DFT results

| Compound | Space group | System | Method | Remark | Result |
|---|---|---|---|---|---|
| 4H-SiC | P63mc | Be on C's site, on the quasi-cubic site of C, net spin 3 μB at charge +1 and 2 μB at charge 0 | DD-r2SCAN + one-dimensional multiphonon theory with HSE06 coupling | one charge is never the lowest (negative U); the same atoms are lower as another defect; the spin is unsure; from an extrapolated curve; such values missed their lab check badly, and real capture can be far faster | direct multiphonon capture cross-section at 300 K (hole capture at charge 0) 6.9e-18 cm² |
| monoclinic hafnium(IV) oxide | - | aluminum-on-hafnium substitution, total spin moment of 2 μB in the +1 charge state and 1 μB in the 0 charge state | HISS + one-dimensional multiphonon theory with HSE06 coupling | the same atoms are lower as another defect; the host also self-traps holes; near or past the s-wave limit, so it only shows fast capture; such values missed their lab check badly, and real capture can be far faster | direct multiphonon capture cross-section at 300 K (hole capture at charge 0) 9e-15 cm² |
| β-trisilicon tetranitride | - | nitrogen monovacancy paired with silicon on the nitrogen site, N sites: CN = 3 to Si, d_avg = 1.74 Å, and CN = 3 to Si, d_avg = 1.74 Å, M = 0 μB (q = 0), 1 μB (q = -1), metastable at q = 0 | r2SCAN + one-dimensional multiphonon theory with HSE06 coupling | one charge is never the lowest (negative U); other routes probably dominate; such values missed their lab check badly, and real capture can be far faster | direct multiphonon capture cross-section at 300 K (hole capture at charge -1) 4.6e-20 cm² |
| wurtzite GaN | P63mc | Ga on N's site, net spin 2 μB at charge 0 and 1 μB at charge -1 | DD-r2SCAN + one-dimensional multiphonon theory with HSE06 coupling | from an extrapolated curve; other routes probably dominate; such values missed their lab check badly, and real capture can be far faster | direct multiphonon capture cross-section at 300 K (electron capture at charge 0) 3.1e-17 cm² |
| indium gallium zinc oxide (InGaZnO4) | P2/m | sulfur-on-oxygen substitution, cations ordered, O site, first shell of 1 Ga + 3 In with mean distance 2.15 Å, m_tot = 1 μB at q = +1 and 0 μB at q = 0, metastable (not lowest-energy) state at q = +1 | HISS + one-dimensional multiphonon theory with HSE06 coupling | one charge is never the lowest (negative U); near or past the s-wave limit, so it only shows fast capture; such values missed their lab check badly, and real capture can be far faster | direct multiphonon capture cross-section at 300 K (hole capture at charge 0) 2.2e-14 cm² |
| diamond cubic elemental silicon | - | substitutional chlorine impurity, total spin moment of 1 μB in the +2 charge state and 0 μB in the +1 charge state | HSE06 + one-dimensional multiphonon theory | the spin is unsure; may be a broken-symmetry spin state; such values missed their lab check badly, and real capture can be far faster | direct multiphonon capture cross-section at 300 K (hole capture at charge +1) 1.1e-16 cm²; direct multiphonon capture cross-section at 150 K (hole capture at charge +1) 3.8e-17 cm²; direct multiphonon capture cross-section at 450 K (hole capture at charge +1) 1.7e-16 cm²; direct multiphonon capture coefficient at 300 K (hole capture at charge +1) 1.8e-09 cm³/s; activation energy of the capture cross-section near 300 K (hole capture at charge +1) 0.03 eV |